| Crystal | Symmetry | Case | Functional | Onset energy of strong light absorption (abs. coeff. 10/μm) [eV] | Reflectivity at 589 nm [%] | n(589 nm) | Imaginary part of the refractive index at 589 nm | n(193 nm) | Imaginary part of the refractive index at 193 nm |
|---|---|---|---|---|---|---|---|---|---|
| H4CrO2I2 | Pmna | at 2.5 gigapascals | revM06 | 5.038 | 8.488 | 1.822 | 0.000 | 2.021 | 0.111 |
| Ca2RhZnO6 | C2/m | at 10 GPa | r2SCAN | 0.703 | 22.71 | 1.775 | 1.219 | 1.398 | 0.741 |